Simulation summary

Within r2SCAN, Y₂AlGe₂ (No. 71) is found to have a volume per atom of 21.4 Å^3/atom.